1. gas-phase dissociation BMe2(hfac) → BMe(hfac) + CH3, hfac: hexafluoroacetylacetonato: PBE0-D3(BJ)//ωB97X-D3(BJ) (remark: not checked against measurements) bond strength (BDE, 0 K) 1.57 eV